Computed values

Q: What does PBEsol give for a sheet of WTe2?
A: The in-plane ⟨Y2D⟩ is 96.54 N/m.

Task: estimate the PET-OMAD-S (machine-learned potential) result for a 2D sheet of GeSe.
Answer: in-plane ⟨Y2D⟩ 32.43 N/m

Task: estimate the PET-MAD-S 1.6 (machine-learned potential) result for a 2D sheet of HfS2.
Answer: in-plane ⟨Y2D⟩ 71.41 N/m

Task: estimate the PBEsol result for a 2D sheet of GaInTe2.
Answer: in-plane ⟨Y2D⟩ 49.80 N/m